r²SCAN+D3(BJ) predicts that cubic LiHgP in No. 216 (+3% (111) biaxial strain) has a volume of 19.4 Å^3/atom.
PBE+D3(BJ) gives hexagonal InAlAs2 in No. 187 (remark: doubtful: it includes the strain energy of another functional's geometry) a formation enthalpy of 0.03 eV atom⁻¹.
GGA-PBEsol predicts that α-Si3N4 in P31c has a polycrystalline shear modulus in the Voigt-Reuss-Hill approximation of 130.4 GPa, a polycrystalline Young's modulus (Hill) of 328.4 GPa, a C11 of 403.3 GPa, a C12 of 144.4 GPa and a C13 of 127.2 GPa. Experimentally, it has a Young's modulus of 310 GPa (α, ceramic). Experimentally, Si3N4 (phase not stated) has a shear modulus of 119 GPa.
rSCAN predicts that tetragonal Pb4Ga in No. 139 has a calculated energy gap of 0.00 eV.